DFT results

TaSi2 (space group P6222), phosphorus displaced off-center from the tantalum lattice site by r2SCAN meta-GGA -> relaxation volume (243-site supercell) 2.5 Å³, distance from the defect atom to the nearest Si atom 2.31 Å, displacement of the P defect atom from the center of its site 0.81 Å, Bader charge of the P defect atom -1.02 e
aluminum and niobium co-doped o-HfO2 (Pbcn), dopant contents 3.12% Al and 3.12% Nb of cation sites, cell and ions relaxed to zero stress, single Hf30AlNbO64 SQS cell by r²SCAN+rVV10 -> effective coordination number of O 2.9, mean bond length of O 2.071 Å
reaction MoOCl4(g) + SiH2Cl2(g) → MoO(SiHCl2)Cl3(g) + HCl(g) by PW6B95-D3(BJ)//ωB97X-D3(BJ) (remark: not checked against measurements) -> reaction enthalpy at 298 K 23.0 kJ/mol
gaseous dimethoxydimethylsilane (SiMe2(OMe)2), C atom (bonded to 3 H and Si; one of 2 alike), molecule in vacuo by r²SCAN ΔSCF on r²SCAN+rVV10 geometries -> core-level C 1s binding energy (from the vacuum level, calibrated to one measured line) 289.92 eV, core-level C 1s binding-energy shift (relative to C bonded to 4 H in gaseous CH4) -0.92 eV, initial-state part of the C 1s shift (relative to C bonded to 4 H in gaseous CH4) -0.15 eV, final-state (screening) part of the C 1s shift (relative to C bonded to 4 H in gaseous CH4) -0.77 eV